According to r2SCAN meta-GGA, trigonal C2PtRb2 in P-3m1, no. 164 (at 600 K) has a median v_g of heat-carrying phonons along the direction of lowest κ of 1.0 km s⁻¹ and a median lifetime of heat-carrying phonons along the direction of lowest thermal conductivity of 4.4 ps.